When Lu(OH)3 (P63/m) is calculated with r²SCAN+D4, the D_calc is 6.61 g cm⁻³ and the energy relative to competing phases is 5 meV per atom.
We ran r2SCAN meta-GGA on Na2CdPb (Fm-3m) and found that its D_calc is 5.84 g cm⁻³, its energy relative to competing phases is 133 meV per atom, its E_coh is 1.62 eV atom⁻¹ and its D(EF) is 0.51 per eV per atom.